When a V_O–2H complex in amorphous InGaZnO₄ (quench rate 270 K/ps) (mean of the values at the individual sites) is calculated with HSE06 + transition-state theory with r2SCAN prefactors (remark: a learned potential made the glass; not checked against measurements), the log10 of the lowest-barrier hop's rate per second (charge 0, from two H on metals to one H on metal and a hydroxyl, at 100 °C) is -3.2, the log10 of the lowest-barrier hop's rate per second (charge 0, from two H on metals to one H on metal and a hydroxyl, at 250 °C) is 1.5 and the log10 of the lowest-barrier hop's rate per second (charge 0, from two H on metals to one H on metal and a hydroxyl, at 400 °C) is 4.2.